The (N_C–C_Si) defect complex in 4H-SiC (P63mc) (4H polytype, charge -1, on the Si site with 4 C at 1.88 to 1.89 Å and the C site with 4 Si at 1.88 to 1.90 Å, atom: Si with 1 N at 1.77 Å and 3 C at 1.88 to 1.89 Å, 1.8 Å from the defect) was studied in r²SCAN, where its QTAIM atomic charge of Si in the ground state equals 2.81 e and its Δq_Bader(Si) relative to the pristine bulk equals 0.08 e.